Calculated properties

HISS + transition-state theory with r2SCAN prefactors run on H interstitial in amorphous In-Ga-Zn-O (In:Ga:Zn = 1:1:2), mean over samples (remark: a learned potential made the glass; the activation energy is too high, to judge by measurements) finished: log10 of the defect's diffusivity in cm²/s (charge +1, at 100 °C) = -18.5, log10 of the defect's diffusivity in cm²/s (charge +1, at 200 °C) = -14.9, log10 of the defect's diffusivity in cm²/s (charge +1, at 300 °C) = -12.6, log10 of the defect's diffusivity in cm²/s (charge +1, at 400 °C) = -11.0
r2SCAN + transition-state theory run on amorphous InGaZnO4 containing an H_i defect, mean over samples (remark: a learned potential made the glass; the activation energy is too high, to judge by measurements) finished: log10 of the defect's diffusivity in cm²/s (charge +1, at 100 °C) = -18.2, log10 of the defect's diffusivity in cm²/s (charge +1, at 200 °C) = -14.7, log10 of the defect's diffusivity in cm²/s (charge +1, at 300 °C) = -12.4, log10 of the defect's diffusivity in cm²/s (charge +1, at 400 °C) = -10.8
HISS + transition-state theory with r2SCAN prefactors run on O-vacancy defect in a-In-Ga-Zn-O of metal composition In:Ga:Zn = 4:2:3 (atomic), 168-atom model no. 3 (remark: a learned potential made the glass; not checked against measurements; corrected for the glass's own relaxation) finished: log10 of the defect's diffusivity in cm²/s (at 100 °C, Fermi level at the conduction band minimum, with trapping at charge 0) = -24.9, log10 of the defect's diffusivity in cm²/s (at 200 °C, Fermi level at the conduction band minimum, with trapping at charge 0) = -19.8, log10 of the defect's diffusivity in cm²/s (at 300 °C, Fermi level at the conduction band minimum, with trapping at charge 0) = -16.5, log10 of the defect's diffusivity in cm²/s (at 400 °C, Fermi level at the conduction band minimum, with trapping at charge 0) = -14.2
HSE06 + transition-state theory with r2SCAN prefactors run on H interstitial in amorphous In-Ga-Zn-O (In:Ga:Zn = 3:1:1), 168-atom model no. 3 (remark: a learned potential made the glass; the activation energy is too high, to judge by measurements; corrected for the glass's own relaxation) finished: log10 of the defect's diffusivity in cm²/s (charge +1, at 100 °C) = -17.5, log10 of the defect's diffusivity in cm²/s (charge +1, at 200 °C) = -14.0, log10 of the defect's diffusivity in cm²/s (charge +1, at 300 °C) = -11.8, log10 of the defect's diffusivity in cm²/s (charge +1, at 400 °C) = -10.2
HSE06 + transition-state theory with r2SCAN prefactors run on V_O defect in amorphous Ga-Zn oxide, Ga/Zn = 5/1, 174-atom model no. 7 (remark: a learned potential made the glass; not checked against measurements) finished: log10 of the defect's diffusivity in cm²/s (charge +2, at 100 °C) = -19.4, log10 of the defect's diffusivity in cm²/s (charge +2, at 200 °C) = -15.7, log10 of the defect's diffusivity in cm²/s (charge +2, at 300 °C) = -13.4, log10 of the defect's diffusivity in cm²/s (charge +2, at 400 °C) = -11.7
HISS + transition-state theory with r2SCAN prefactors run on O-vacancy defect in a-In-Ga-Zn-O of metal composition In:Ga:Zn = 1:4:1 (atomic), 174-atom model no. 8 (remark: a learned potential made the glass; not checked against measurements) finished: log10 of the defect's diffusivity in cm²/s (charge +2, at 100 °C) = -23.1, log10 of the defect's diffusivity in cm²/s (charge +2, at 200 °C) = -18.4, log10 of the defect's diffusivity in cm²/s (charge +2, at 300 °C) = -15.3, log10 of the defect's diffusivity in cm²/s (charge +2, at 400 °C) = -13.2
HSE06 (relaxed in HSE06) + transition-state theory with r2SCAN prefactors run on V_O defect in amorphous In-Zn oxide, In/Zn = 1/2, 156-atom model no. 4 (remark: a learned potential made the glass; not checked against measurements) finished: log10 of the defect's diffusivity in cm²/s (charge +2, at 100 °C) = -16.7, log10 of the defect's diffusivity in cm²/s (charge +2, at 200 °C) = -13.7, log10 of the defect's diffusivity in cm²/s (charge +2, at 300 °C) = -11.8, log10 of the defect's diffusivity in cm²/s (charge +2, at 400 °C) = -10.4
HSE06 (relaxed in HSE06) + transition-state theory with r2SCAN prefactors run on an O vacancy in amorphous Ga-Zn oxide (Ga:Zn = 1:1), 162-atom sample no. 2 (remark: a learned potential made the glass; not checked against measurements; corrected for the glass's own relaxation) finished: log10 of the defect's diffusivity in cm²/s (charge +2, at 100 °C) = -25.8, log10 of the defect's diffusivity in cm²/s (charge +2, at 200 °C) = -20.7, log10 of the defect's diffusivity in cm²/s (charge +2, at 300 °C) = -17.5, log10 of the defect's diffusivity in cm²/s (charge +2, at 400 °C) = -15.2
r2SCAN + transition-state theory run on V_O defect in amorphous In-Ga oxide, In/Ga = 1/2, 180-atom model no. 6 (remark: a learned potential made the glass; not checked against measurements; corrected for the glass's own relaxation) finished: log10 of the defect's diffusivity in cm²/s (charge +2, at 100 °C) = -22.2, log10 of the defect's diffusivity in cm²/s (charge +2, at 200 °C) = -17.5, log10 of the defect's diffusivity in cm²/s (charge +2, at 300 °C) = -14.4, log10 of the defect's diffusivity in cm²/s (charge +2, at 400 °C) = -12.3
HSE06 + transition-state theory with r2SCAN prefactors run on interstitial H in amorphous Ga-Zn oxide (Ga:Zn = 1:5), 150-atom sample no. 1 (remark: a learned potential made the glass; the activation energy is too high, to judge by measurements) finished: log10 of the defect's diffusivity in cm²/s (charge +1, at 100 °C) = -19.8, log10 of the defect's diffusivity in cm²/s (charge +1, at 200 °C) = -15.7, log10 of the defect's diffusivity in cm²/s (charge +1, at 300 °C) = -13.1, log10 of the defect's diffusivity in cm²/s (charge +1, at 400 °C) = -11.2
HISS + transition-state theory with r2SCAN prefactors run on O-vacancy defect in a-In-Ga-Zn-O of metal composition In:Ga:Zn = 10:1:1 (atomic), 177-atom model no. 3 (remark: a learned potential made the glass; not checked against measurements; the highest saddle's energy is only estimated; corrected for the glass's own relaxation) finished: log10 of the defect's diffusivity in cm²/s (charge +2, at 100 °C) = -21.3, log10 of the defect's diffusivity in cm²/s (charge +2, at 200 °C) = -17.1, log10 of the defect's diffusivity in cm²/s (charge +2, at 300 °C) = -14.3, log10 of the defect's diffusivity in cm²/s (charge +2, at 400 °C) = -12.4
HSE06 + transition-state theory with r2SCAN prefactors run on interstitial H in amorphous In-Ga oxide (In:Ga = 1:5), 180-atom sample no. 1 (remark: a learned potential made the glass; the activation energy is too high, to judge by measurements) finished: log10 of the defect's diffusivity in cm²/s (charge +1, at 100 °C) = -20.4, log10 of the defect's diffusivity in cm²/s (charge +1, at 200 °C) = -16.4, log10 of the defect's diffusivity in cm²/s (charge +1, at 300 °C) = -13.7, log10 of the defect's diffusivity in cm²/s (charge +1, at 400 °C) = -11.9
HSE06 (relaxed in HSE06) + transition-state theory with r2SCAN prefactors run on an O vacancy in amorphous In-Ga-Zn oxide (In:Ga:Zn = 1:3:2), 168-atom sample no. 8 (remark: a learned potential made the glass; not checked against measurements) finished: log10 of the defect's diffusivity in cm²/s (at 100 °C, Fermi level at the conduction band minimum, with trapping at charge 0) = -22.2, log10 of the defect's diffusivity in cm²/s (at 200 °C, Fermi level at the conduction band minimum, with trapping at charge 0) = -17.7, log10 of the defect's diffusivity in cm²/s (at 300 °C, Fermi level at the conduction band minimum, with trapping at charge 0) = -14.9, log10 of the defect's diffusivity in cm²/s (at 400 °C, Fermi level at the conduction band minimum, with trapping at charge 0) = -12.9
HISS + transition-state theory with r2SCAN prefactors run on H interstitial in amorphous In-Ga-Zn-O (In:Ga:Zn = 2:2:1), 168-atom model no. 6 (remark: a learned potential made the glass; the activation energy is too high, to judge by measurements; corrected for the glass's own relaxation) finished: log10 of the defect's diffusivity in cm²/s (charge +1, at 100 °C) = -18.0, log10 of the defect's diffusivity in cm²/s (charge +1, at 200 °C) = -14.6, log10 of the defect's diffusivity in cm²/s (charge +1, at 300 °C) = -12.4, log10 of the defect's diffusivity in cm²/s (charge +1, at 400 °C) = -10.8
r2SCAN + transition-state theory run on O-vacancy defect in a-In-Ga-Zn-O of metal composition In:Ga:Zn = 3:2:1 (atomic), 174-atom model no. 1 (remark: a learned potential made the glass; not checked against measurements) finished: log10 of the defect's diffusivity in cm²/s (charge +2, at 100 °C) = -16.9, log10 of the defect's diffusivity in cm²/s (charge +2, at 200 °C) = -13.6, log10 of the defect's diffusivity in cm²/s (charge +2, at 300 °C) = -11.5, log10 of the defect's diffusivity in cm²/s (charge +2, at 400 °C) = -10.0
r2SCAN + transition-state theory run on O-vacancy defect in a-In-Ga-Zn-O of metal composition In:Ga:Zn = 3:1:2 (atomic), mean over samples (remark: a learned potential made the glass; not checked against measurements) finished: log10 of the defect's diffusivity in cm²/s (charge +2, at 100 °C) = -20.0, log10 of the defect's diffusivity in cm²/s (charge +2, at 200 °C) = -16.0, log10 of the defect's diffusivity in cm²/s (charge +2, at 300 °C) = -13.4, log10 of the defect's diffusivity in cm²/s (charge +2, at 400 °C) = -11.6